Calculations on B20 CoSi (space group P213) (-2.4% uniaxial strain along [110]) with DFT (PBEsol) yield a lowest ω$_{opt}$(Γ) (< 0 if imaginary) of 204.4 cm⁻¹.
With PET-OMat-S+D3(BJ) (machine-learned potential), we obtain for Cd$_4$Zn$_3$S$_5$Te$_2$ (space group R3m) (under biaxial strain of -1% in the (0001) plane) (remark: without LO-TO splitting) an ω$_{max}$(Γ) of 323 cm⁻¹.